Zn3S2Se (space group Imm2, orthorhombic) / DFT (r2SCAN) (remark: without LO-TO splitting) / maximum zone-center phonon frequency (no LO-TO splitting): 325 1/cm